Q: What does MACE-MPA-0 (machine-learned potential) give for a neutral missing germanium atom (v_{Ge}) in tetragonal Tl₂ZnGeSe₄ (#121) (relative to the pure elements, supercell of 32 atoms)?
A: The defect formation energy is 3.46 eV.

Q: What does r2SCAN meta-GGA give for a neutral missing gallium atom (v_{Ga}) (next to 2 As and 2 Sb) in orthorhombic ordered In₀.₂₅Ga₀.₇₅Sb₀.₇₅As₀.₂₅ (#38) (relative to the pure elements, supercell of 32 atoms)?
A: The defect formation energy is 2.26 eV.

Q: What does DFT (PBEsol) give for a neutral missing cadmium atom (v_{Cd}) (site 5 of 6) in monoclinic Cd₃S₂Se (#8) (relative to the pure elements, supercell of 36 atoms)?
A: The defect formation energy is 3.75 eV.

Q: What does DFT (PBE) give for a neutral missing silicon atom (v_{Si}) (site 1 of 2) in tetragonal ordered Hf₀.₅Zr₀.₅SiO₄ (#119) (relative to the pure elements, supercell of 36 atoms)?
A: The defect formation energy is 14.73 eV.

Q: What does DFT (PBEsol) give for a neutral Ni vacancy (next to 3 Ni and 3 Se) in CuNiSe2 (P3m1) (36-atom cell, from the pure elements)?
A: The defect formation energy is 0.61 eV.

Task: estimate the DFT (PBE) result for neutral antisite silicon on the titanium sublattice (Si_{Ti}) (site 1 of 2) in monoclinic ordered Zr₀.₂₅Ti₀.₇₅Si₂ (#8) (relative to the pure elements, supercell of 24 atoms) (remark: doubtful: it includes the strain energy of another functional's geometry).
Answer: defect formation energy 4.39 eV

Task: estimate the DFT-LDA result for a neutral Cu-on-Ti antisite in TiCuAl (P3m1) (27-atom cell, from the pure elements) (remark: doubtful: it includes the strain energy of another functional's geometry).
Answer: defect formation energy 0.41 eV

Q: What does DFT (PBEsol) give for a neutral missing zinc atom (v_{Zn}) (site 1 of 2) in 4H-ZnS (#186) (+1.6% biaxial (0001) strain, 32-atom supercell, Zn-rich conditions)?
A: The defect formation energy is 4.11 eV.

Task: estimate the MACE-MPA-0+D3(BJ) (machine-learned potential) result for a neutral missing oxygen atom (v_{O}) (next to 1 As and 1 Si) in hexagonal As₂Si₃O₉ (#176) (relative to the pure elements, supercell of 28 atoms).
Answer: defect formation energy 4.65 eV

Q: What does DFT-LDA give for a neutral zirconium interstitial (Zrᵢ) in alpha-Zr (relative to the pure elements, supercell of 36 atoms) (remark: doubtful: it includes the strain energy of another functional's geometry)?
A: The defect formation energy is 1.85 eV.

Task: estimate the r2SCAN meta-GGA result for a neutral missing phosphorus atom (v_{P}) in cristobalite-type BPO₄ (relative to the pure elements, supercell of 48 atoms) (remark: doubtful: the run may have ended in a false, metastable or unconverged electronic or spin state).
Answer: defect formation energy 17.06 eV

Q: What does DFT (PBE) give for a neutral missing silver atom (v_{Ag}) in tetragonal AgO (#131) (32-site supercell, μ_O at the O-rich limit)?
A: The defect formation energy is 0.84 eV.

Task: estimate the DFT-LDA result for neutral antisite aluminum on the indium sublattice (Al_{In}) (site 3 of 4) in triclinic In₄GaAlAs₆ (#1) (relative to the pure elements, supercell of 24 atoms) (remark: doubtful).
Answer: defect formation energy -0.44 eV

Q: What does DFT (PBE) give for a neutral missing germanium atom (v_{Ge}) (site 2 of 6) in trigonal ordered Ge₀.₇₅Si₀.₂₅ (#156) (32-site supercell, μ_Ge at the Ge-rich limit) (remark: doubtful)?
A: The defect formation energy is 2.04 eV.

Task: estimate the DFT-LDA result for a neutral missing gallium atom (v_{Ga}) (next to 1 As and 3 Sb) in trigonal ordered Ga₀.₇₅Al₀.₂₅As₀.₅Sb₀.₅ (#156) (relative to the pure elements, supercell of 32 atoms).
Answer: defect formation energy 1.89 eV

Q: What does PET-OMAD-S (machine-learned potential) give for a neutral missing tellurium atom (v_{Te}) (next to 3 Mo) in hexagonal ordered W₀.₅Mo₀.₅Te₂ (#187) (relative to the pure elements, supercell of 24 atoms) (remark: doubtful: it includes the strain energy of another functional's geometry)?
A: The defect formation energy is 2.90 eV.